[GGA-PBE] Li2AuP [P63/mmc]: C33 = 89.10 GPa, C44 = 21.38 GPa